Simulation summary

Crystal, Space group, Case, lab value, Functional, Remark, Surface energy [J/m2]
HfMoAs4, Cm, "(010) surface, 6.7 Å film", -, r²SCAN, doubtful: it includes the strain energy of another functional's geometry, 1.53
Ni2GeSi, P21/m, "(010) surface, 3.4 Å film", -, PBE, -, 1.36
TiIrO4, Cmmm, "(010) surface, 9.7 Å film", -, MACE-MPA-0 (machine-learned potential), -, 0.60
TaNbC2, C2/m, "(100) surface, 6.3 Å film", -, PET-OMAD-S (machine-learned potential), -, 3.36
InGaP2, Pmn21, "(100) surface, 8.0 Å film", -, PBE+D3(BJ), doubtful: it includes the strain energy of another functional's geometry, 0.87
L10 PdAu, -, "(110) surface, 12.0 Å film", -, PBEsol, -, 1.62
CsSrCl3, Cmcm, "(110) surface, 16.5 Å film", -, MACE-MPA-0 (machine-learned potential), -, 0.26
HfO2, Pca21, "(100) surface, 5.2 Å film", -, PBEsol, "doubtful: the cells may differ in a second way, such as a distortion that only some of them made, so their differences needn't come from the stated change", 1.43
MgTa2O6, P42/mnm, "(001) surface, 18.4 Å film", -, LDA, doubtful: it includes the strain energy of another functional's geometry, 2.58
RbBr, Pm-3m, "(110) surface, 5.6 Å film", -, RPBE, doubtful: it includes the strain energy of another functional's geometry, 0.02
TiO2-II, Pbcn, "(001) surface, 7.3 Å film", "TiO2 (rutile, P42/mnm): mean surface energy = 2.2 J/m² (anhydrous surface)", Buckingham (force field), -, 1.89
TiCu, P-6m2, "(11-20) surface, 5.4 Å film", -, PBEsol, doubtful: it includes the strain energy of another functional's geometry, 1.76
CdHgSTe, P3m1, "(11-20) surface, 8.7 Å film", -, r²SCAN, doubtful: it includes the strain energy of another functional's geometry, 0.15
CdZnNF, P3m1, "(11-20) surface, 5.1 Å film", -, SevenNet-0 (machine-learned potential), -, 0.53
YScAlN3, P3m1, "(11-20) surface, 9.6 Å film", -, PET-MAD-S 1.6 (machine-learned potential), -, 2.04
Cs2CdF4, I4/mmm, "(001) surface, 14.9 Å film", -, PW91, doubtful: it includes the strain energy of another functional's geometry, 0.11